Compound & Symmetry & System & Functional & Result \\
\hline
InAsS4 & I-4 & - & r²SCAN & K0 19 GPa \\
Bi₃Ti₃O₁₁ & P2/c, No. 13 & - & Meep, on r2SCAN with the gap of HSE06 & WGP ER (λ = 248 nm) 37.2 dB; transmittance of the wire-grid polariser at a wavelength of 248 nm 38 % \\
PtCu₃Be₄ & I4/mmm, No. 139 & - & r²SCAN & formation enthalpy -0.28 eV/atom \\
Li₂CaH₄ & Pnma, No. 62 & - & a fit to the RPA's screening (on r2SCAN's bands) & inverse screening radius 1.19 Å⁻¹ \\
Lu4C3 & I-43d & - & HSE & theoretical electronic band gap 1.21 eV \\
xenotime yttrium phosphate & - & - & r2SCAN+rVV10 & shear modulus 66 GPa; E-modulus 174 GPa \\
K₂HgTe & Fm-3m, No. 225 & - & r2SCAN+rVV10 & theoretical electronic band gap 2.16 eV \\
pyrochlore lanthanum hafnate & - & (1 1 0)-oriented surface & r²SCAN & surface energy σ 1.42 J/m² \\